At the harmonic transition-state theory on r2SCAN+rVV10//rev-vdW-DF2 level, Ti–ring bond cleavage in Ti(cyclo[CCHCHCHCH])Cl3* yielding TiCl3* and cyclo[CCHCHCHCH]* on an N/Ti-terminated TiN(100) slab (remark: the same calculation in rev-vdW-DF2 missed its lab check on barriers; close to its periodic image, so may depend on the cell's size) shows a decadic logarithm of the forward rate coefficient in s⁻¹ at 200 °C of -11.2, a decadic logarithm of the forward rate coefficient in s⁻¹ at 300 °C of -7.0, a decadic logarithm of the forward rate coefficient in s⁻¹ at 400 °C of -4.0 and a log10 of the site-normalized backward rate constant in s⁻¹ at unit coverages, 300 °C of 5.8.
According to a collision-limit estimate on r2SCAN-D4//PBE0-D3(BJ), the gas-phase reaction SnCl3(NCO) → SnCl3 + NCO (remark: not checked against measurements) has a log10 k∞ (s⁻¹), upper bound, 200 °C of -17.3, a log10 k∞ (s⁻¹), upper bound, 300 °C of -11.1 and a log10 k∞ (s⁻¹), upper bound, 400 °C of -6.8.
According to r2SCAN-D4//ωB97X-D3(BJ), the gas-phase dissociative ionization e⁻ + FeCp(CO) → FeCp⁺ + CO + 2 e⁻ (remark: not checked against measurements) has a thermochemical threshold Eth(0 K) of 8.97 eV.
According to ωB97M(2)//PBE0-D3(BJ), the gas-phase reaction AlCpCl2 → AlCl2 + Cp (remark: not checked against measurements) has a bond dissociation enthalpy, ΔH_298 of 342.3 kJ/mol.
At the r2SCAN on r2SCAN+rVV10 geometries level, an In atom (bonded to 3 C, and to O of the surface) of intact adsorbed InMe3 on Mo(110) surface with a 1/2 ML (2×1) oxygen overlayer in threefold sites (coverage 0.89 per nm²) (remark: at best metastable, as a reacted form is lower) shows a ground-state q_Bader(In) of 1.27 e, a QTAIM charge of In in the presence of the core hole, including the hole's charge of 1.61 e and an adsorbate's uptake of Bader electrons in response to core ionisation (overstates the charge transfer) of 0.33.
According to PBE0-D3(BJ)/SMD//B3LYP-D4 with no outer waters and a literature proton hydration energy, the loss of H⁺ from [NiF3(H2O)3]⁻ to give [NiF3(OH)(H2O)2]²⁻ in aqueous solution (remark: the same calculation in ωB97M-V/SMD missed its lab check; the method's mean absolute error on like measurements is 4.1 log units; a species may have a lower form) has an ionisation constant pKa at 25 °C of 17.8.
At the ωB97X-D3(BJ) level, gaseous CF3OCF=CF2⁻ (doublet, anion of: perfluoro(methyl vinyl ether)) shows a highest Hirshfeld atomic spin density on any F atom of 0.07, a minimum Hirshfeld atomic spin population ρs(C) of 0.01, a highest Hirshfeld atomic spin density on any C atom of 0.49 and an integrated spin density on the O atom (Hirshfeld partitioning) of 0.03.
According to rev-vdW-DF2, the surface reaction Mo(NH2)I3(ads) + H(ads) → Mo(NH2)I2(ads) + HI(ads) on Mo/N-terminated β-Mo2N(001) (remark: this method puts whole depositions too far uphill; the program warned about an electronic state; close to its periodic image, so may depend on the cell's size) has a reaction energy with each species adsorbed separately of 1.89 eV.
At the r²SCAN level, the 11 non-hydroxyl O atoms (those within 4 Å of the defect) at interstitial H (charge +1; as a hydroxyl; nearest metals Zn at 2.5 Å, In at 2.8 Å, In at 2.8 Å, Ga at 3.0 Å and In at 3.1 Å) in amorphous InGaZnO4 (cooled at 270 K/ps) (remark: not checked against measurements; a learned potential made the glass; without the cell's charged background, about 0.2 eV higher per unit of positive charge) shows an average initial-state O 1s BE shift vs. the same atoms in the defect-free cell of 0.19 eV.
According to r2SCAN-D4//ωB97X-D3(BJ), the reaction Si(NCO)(g) + e⁻ → Si(g) + NCO⁺(g) + 2e⁻ (remark: not checked against measurements) has a thermochemical threshold Eth(0 K) of 16.39 eV.
At the rev-vdW-DF2 level, the reaction Ti(CH3CH(CH3)O)4(g) + 2 SiCl4(g) + 2 H2(g) → TiSi2(s) + 4 CH3C(CH3)O(g) + 8 HCl(g) (remark: this method missed its lab check, putting depositions too far uphill) shows an electronic reaction energy ΔEr of 11.46 eV, a free energy change of the reaction at 200 °C, 1 bar of each gas of 5.42 eV, a free energy change of the reaction at 300 °C, 1 bar of each gas of 4.31 eV and a free energy change of the reaction at 400 °C, 1 bar of each gas of 3.20 eV.
At the PBEsol ΔSCF on r2SCAN+rVV10 geometries level, an O atom (bonded to H and C; donating an H bond to O) of intact adsorbed acetylacetone (enol) on bare Ge(100), with buckled dimers (p(2×2)) (coverage 0.78 per nm²) shows an O 1s core-level binding energy (CLBE, from the surface's pre-adsorption vacuum level, aligned to one measured peak) of 536.77 eV.
At the HSE06 on r2SCAN geometries level, an O atom (bonded to 1 In and 2 Ga at 1.86 to 2.30 Å) in amorphous 1:2:1 indium-gallium-zinc oxide (defect-free, quenched sample 1) (remark: such values missed their lab check; a learned potential made the glass) shows a C_Q(¹⁷O) of 5.10 MHz.
At the rev-vdW-DF2 level, SiClI2 on Ni-terminated δ-Ni2Si(100), indexed with b < a < c (remark: a bond is so stretched that an adsorbate may be little more than its pieces; some starts fell apart, so it may be short-lived) shows a net charge of the adsorbed species by Bader analysis of 0.04 e, an adsorption-induced work function change at a coverage of one adsorbate per 1.05 nm² of -0.06 eV and an upper end of the adsorbate's harmonic vibrational spectrum of 532 cm-1.
According to PBEsol + Boltzmann transport with a constant mean free path, ScSn2 [I4_1/amd] (r2SCAN structure) (remark: the same calculation in r2SCAN missed its lab check; so anisotropic that a polycrystal's value can lie far from the mean) has an initial slope dρ_H/dB of the ordinary Hall resistivity for B ∥ a at 295 K (negative if electron-like) of -2.14 ×10⁻¹⁰ m³/C, an ordinary weak-field Hall coefficient at 295 K with the field along the c axis (negative for electron-like carriers) of -0.799 ×10⁻¹⁰ m³/C and a direction-averaged ordinary low-field Hall coefficient RH at 295 K (negative for electrons) of -1.69 ×10⁻¹⁰ m³/C.
According to scalar-relativistic MP2, an isolated neutral Na–W atom pair (lowest electronic state found, relative to the separate atoms) (remark: not checked against measurements; lacks spin-orbit coupling, which matters here) has an interatomic potential energy U(r) at r = 1.5 Å of 13.10 eV.
According to transition-state theory on r2SCAN+rVV10, the reaction [C2H3O2]* + Hf(MeCp)2Me(OMe) → Me* + [C2H3O2]Hf(MeCp)2(OMe)* (Hf(MeCp)2Me(OMe) = methoxo(methyl)bis(methylcyclopentadienyl)hafnium) at a full inhibitor layer of acetic acid (bound by AcOH → C2H3O2* + ½ H2; 7.4 per nm²), less one molecule per cell, on pristine W(110) (1.48 nm² cell, gas at 10 Pa) (remark: not checked against measurements; from a constrained structure, not a true saddle; the final products' energy is unknown; with estimated vibrations) has a log10 of the net turnover frequency in s⁻¹ at 150 °C, neglecting competing reactions of -50.7, a log10 of the net turnover frequency in s⁻¹ at 250 °C, neglecting competing reactions of -42.0 and a log10 of the net turnover frequency in s⁻¹ at 350 °C, neglecting competing reactions of -36.1.
At the r2SCAN+rVV10 level, the reaction C2H5* + H* → C2H6(g) (recombinative desorption) at an adatom and the nearest rest atom (N-C2H5 and Ga-H) on 2×2-reconstructed GaN(0001) with N adatoms and H termination outside the reaction site (1.05 nm² cell) (remark: the reference surface relaxed to a lower form) shows a R(C-H) in the transition-state geometry, new bond of 1.77 Å, a TS bond length of the N–C bond that is cleaved of 3.64 Å, a TS bond length of the Ga–H bond that is cleaved of 1.65 Å and a lower bound on the magnitude of the imaginary frequency at the transition state of 506 cm-1.
At the LC-ωPBE-D3(BJ)/SMD//B3LYP-D4 level, the aqueous cleavage of the Si-O bond of Si(OH)3-OC2H5 (a cluster model of deposited SiO2) by HF2⁻ (3 further explicit waters, etchant at 1 mol/L, an alternative to the lowest path found, associative path) (remark: this method missed its lab check) shows an overall free-energy barrier ΔG‡ (25 °C, largest climb from the reactants or any earlier minimum) of 54.0 kJ/mol.
At the ωB97M-V//ωB97X-D3(BJ) level, the gas-phase dissociation SnH(vinyl)⁺ (rearranged) → Sn(vinyl)⁺ + H (remark: not checked against measurements) shows a 0 K dissociation energy of 2.72 eV.
According to RPBE//rev-vdW-DF2, the cyclo[CH2CH2CH2CH2CH2](a) → cyclo[CH2CH2CH2CH2CH](a) + H(a) step on a NbSi2(10-12) slab with Si termination (remark: the reactant is unbound in this method, so this means little) has a transition-state energy relative to the adsorbed reactant of 1.53 eV.
According to r2SCAN-D4//ωB97X-D3(BJ), the gas-phase dissociative electron attachment e⁻ + P(iPr)Cl2 → PCl2⁻ + iPr (remark: not checked against measurements) has a thermochemical threshold Eth(0 K) of 1.05 eV.
According to CCSD(T)//ωB97X-D3(BJ), the gas-phase ligand-exchange reaction Si(OCH3)4 + Si2H6 → SiH(OCH3)3 + CH3OSiH2SiH3 (remark: not checked against measurements) has a ΔH of reaction at 298 K of 43.5 kJ/mol.
At the CCSD(T)//ωB97X-D3(BJ) level, Cl atom loss from gaseous TaFCl3 to form TaFCl2 (remark: not checked against measurements; a ground state's spin is unsure) shows a dissociation energy at 0 K of 4.18 eV.